PBEsol predicts that RuCo3GeSi3 (R3) has a total magnetic moment per atom of 0.11 μ_B/atom.